Calculated properties

* (11-20)-oriented NbTaHf surface [P3m1], 11.7 Å film: r2SCAN specific surface energy 2.19 J m-2
* (001)-oriented TiAs surface [P213], 10.0 Å film: MACE-MPA-0 (machine-learned potential) specific surface energy 1.12 J m-2
* Pd5Ni4 [Immm], (010) surface, 8.0 Å film: PBEsol specific surface energy 2.27 J m-2
* NbPtAu [Cmcm], (001) surface, 6.9 Å film: SevenNet-l3i5 (machine-learned potential) specific surface energy 1.29 J m-2
* (10-10)-oriented InPdSr surface [P-62m], 13.0 Å film: PET-MAD-S 1.6 (machine-learned potential) specific surface energy 0.81 J m-2
* SrAu2Zn2 [I4/mmm], (100) surface, 8.4 Å film: optB86b-vdW (remark: doubtful: it includes the strain energy of another functional's geometry) specific surface energy 0.98 J m-2
* (100)-oriented Y5SiSe5 surface [C2/m], 12.1 Å film: SevenNet-l3i5 (machine-learned potential) specific surface energy 0.92 J m-2
* AuAg5 [P-62m], (10-10) surface, 4.3 Å film: PBEsol specific surface energy 1.16 J m-2
* (110)-oriented ZnNiTi4 surface [P4/mmm], 6.3 Å film: LDA (remark: doubtful: it includes the strain energy of another functional's geometry) specific surface energy 2.46 J m-2
* KBa2BiO5 [Immm], (010) surface, 12.9 Å film: PBEsol specific surface energy 0.67 J m-2
* (100)-oriented CoLaGe3 surface [I4mm], 4.3 Å film: HSE06 (remark: doubtful: it includes the strain energy of another functional's geometry) specific surface energy 1.21 J m-2
* (001)-oriented orthorhombic TlO4Cl surface, 11.2 Å film: r2SCAN specific surface energy 0.11 J m-2
* (0001)-oriented Co3Ti surface [P63/mmc], 14.4 Å film: PET-OMat-S (machine-learned potential) specific surface energy 2.19 J m-2
* (10-10)-oriented RuBe2 surface [P63/mmc], 3.7 Å film: PET-OMat-S (machine-learned potential) specific surface energy 2.82 J m-2
* (110)-oriented TaO2 surface [I41/a], 6.8 Å film: HSE06 (remark: doubtful: it includes the strain energy of another functional's geometry) specific surface energy 0.87 J m-2
* (110)-oriented Heusler InCu2Y surface, 6.9 Å film: HSE06 (remark: doubtful: it includes the strain energy of another functional's geometry) specific surface energy 1.29 J m-2
* (010)-oriented LuRb3F6 surface [C2/m], 6.6 Å film: r2SCAN specific surface energy 0.26 J m-2
* (010)-oriented RhScGe surface [Pnma], 4.1 Å film: PBEsol specific surface energy 1.82 J m-2
* (11-20)-oriented 3R-AlCuO2 surface, 8.5 Å film: HSE06 specific surface energy 1.31 J m-2
* (11-20)-oriented AlPdSr2 surface [R3m], 13.1 Å film: SG4 (remark: doubtful: it includes the strain energy of another functional's geometry) specific surface energy 0.70 J m-2
* (10-10)-oriented Al3PtCo2Zr3 surface [P-62m], 18.0 Å film: HSE03 (remark: doubtful: it includes the strain energy of another functional's geometry) specific surface energy 2.21 J m-2
* (100)-oriented Mn2Sc2CSi2 surface [I4/mmm], 9.4 Å film: r2SCAN specific surface energy 1.65 J m-2
* LaY3Ag2 [P4/mmm], (110) surface, 5.1 Å film: r2SCAN specific surface energy 0.92 J m-2
* (11-20)-oriented ordered Mg0.25Cd0.75S0.75Se0.25 surface [P3m1], 10.4 Å film: MACE-MPA-0 (machine-learned potential) specific surface energy 0.31 J m-2
* ZrSnO4 [C2/c], (001) surface, 7.6 Å film: PBEsol specific surface energy 1.13 J m-2
* In3Al2As4Sb [Imm2], (010) surface, 4.3 Å film: PET-OMAD-S (machine-learned potential) specific surface energy 0.51 J m-2
* Sr2SnSb2 [P4/mbm], (100) surface, 12.3 Å film: HSEsol+SOC (remark: doubtful: it includes the strain energy of another functional's geometry) specific surface energy 0.40 J m-2
* HfZrMo [I4mm], (100) surface, 5.0 Å film: r2SCAN specific surface energy 1.98 J m-2
* Nb4AlGeC2 [P-6m2], (11-20) surface, 6.3 Å film: PBEsol specific surface energy 2.69 J m-2
* (110)-oriented AlAuMgCa surface [C2/m], 8.1 Å film: LDA (remark: doubtful: it includes the strain energy of another functional's geometry) specific surface energy 1.17 J m-2
* (110)-oriented ordered Ba0.5Sr0.25Ca0.25 surface [F-43m], 9.9 Å film: PBEsol specific surface energy 0.39 J m-2
* La2ScZn [P4mm], (110) surface, 7.5 Å film: HSE06 (remark: doubtful: it includes the strain energy of another functional's geometry) specific surface energy 0.82 J m-2